First-principles data

bare TiN(100), reaction [C2F3O2]* + MoO2Cl2 → Cl* + [C2F3O2]MoO2Cl* at a full inhibitor layer of CF3COOH (bound by CF3COOH → C2O2F3* + ½ H2; 5.6 per nm²), less one molecule per cell,, 1.78 nm² cell | optB88-vdW//r²SCAN+rVV10 (remark: not checked against measurements; an unconfirmed saddle) | ETS − E(separated reactants) 1.32 eV | activation barrier from the adsorbed state 3.04 eV
a-Al2O3 with an OH site density of 7.2 sites/nm², reaction MoCl5 → MoCl4* + Cl* at a full inhibitor layer of phenol (bound by phenol + OH* → C6H5O* + H2O; 3.6 per nm²), less one molecule per cell,, surface cell area 1.11 nm² | rev-vdW-DF2//r²SCAN+rVV10 (remark: not checked against measurements; from a constrained structure, not a true saddle; one patch of a glass that a learned potential made; the slab has a lower form) | ETS − E(separated reactants) 0.11 eV | activation barrier from the adsorbed state 1.21 eV | ΔETS, inhibited minus uninhibited surface, each at its best site 1.52 eV
bare W(110), reaction Hf(NMe2)4 → Hf(NMe2)3* + NMe2* (Hf(NMe2)4 = tetrakis(dimethylamido)hafnium) at a full inhibitor layer of ethanol (bound by EtOH → C2H5O* + ½ H2; 6.7 per nm²), 1.48 nm² cell | optB88-vdW//r²SCAN+rVV10 (remark: not checked against measurements; a higher saddle may lie on the way; the inhibitors move aside, over an unknown barrier) | ETS − E(separated reactants) 3.14 eV | activation barrier from the adsorbed state 4.07 eV | ΔETS, inhibited minus uninhibited surface, each at its best site 6.10 eV
Si28B6P4O75 glass (a borophosphosilicate with Si, B and P in the atomic proportions 14:3:2), reaction B-O + H2O → B-OH + H-O of one molecule with one B-O bond, one reaction site chosen for a low transition state: 1.37 Å bond, attacked B 3-fold coordinated by O, leaving O linked to 1 B and 1 Si at 123° from the bond | rev-vdW-DF2 on r²SCAN+rVV10 geometries (remark: barely checked against measurements; the glass is a bond-switching model; probably about 0.2 eV too low, to judge by coupled cluster on molecules) | saddle-point energy (isolated molecule + pristine glass taken as zero) 0.52 eV | activation energy Ea from the lowest-energy pre-reaction state at the bond 1.06 eV
amorphous Si3N4 with 4.3 NH2 and 4.3 NH per nm², reaction N-H* + Mo(PhEt)2 → N-Mo(PhEt)(PhEt·H)* (Mo(PhEt)2 = bis(ethylbenzene)molybdenum), 1.16 nm² cell | r²SCAN+rVV10 (remark: this method missed its lab check on barriers; a lower path may exist; a structure isn't fully relaxed; its edge-sharing tetrahedra may be unusually reactive; one patch of a glass that a learned potential made; the slab has a lower form) | ETS − E(separated reactants) 0.87 eV
bare Ru(0001), reaction Ru(dmbd)(CO)3 → Ru(dmbd)(CO)2* + CO* (Ru(dmbd)(CO)3 = tricarbonyl(2,3-dimethylbutadiene)ruthenium) at a full inhibitor layer of pyridine (bound by pyridine → pyridine*; 2.5 per nm²), less one molecule per cell,, 1.57 nm² cell | rev-vdW-DF2//r²SCAN+rVV10 (remark: not checked against measurements; an unconfirmed saddle) | ETS − E(separated reactants) -3.20 eV | activation barrier from the adsorbed state 0.03 eV
a-SiO2 with an OH site density of 4.1 sites/nm², reaction Ru(tmm)(CO)3 → Ru(tmm)(CO)2* + CO (Ru(tmm)(CO)3 = tricarbonyl(trimethylenemethane)ruthenium) at a full inhibitor layer of tris(dimethylamino)(methyl)silane (bound by SiMe(NMe2)3 + H* → SiC5H15N2* + C2H7N; 1.4 per nm²), surface cell area 1.45 nm² | optB88-vdW//r²SCAN+rVV10 (remark: not checked against measurements; one patch of a glass that a learned potential made; the slab has a lower form) | ETS − E(separated reactants) 0.99 eV | activation barrier from the adsorbed state 1.83 eV | ΔETS, inhibited minus uninhibited surface, each at its best site 0.28 eV | E(adsorbed products) − E(separated reactants) 0.94 eV | energy of the separated products relative to the separated reactants 0.75 eV
a-HfO2 with an OH site density of 6.7 sites/nm², reaction Hf(MeCp)2Me2 → Hf(MeCp)2Me* + Me* (Hf(MeCp)2Me2 = dimethylbis(methylcyclopentadienyl)hafnium), surface cell area 1.19 nm² | optB88-vdW//r²SCAN+rVV10 (remark: r2SCAN+rVV10 missed its lab check on barriers; a lower path may exist; one patch of a glass that a learned potential made; other bonds change too) | ETS − E(separated reactants) 0.04 eV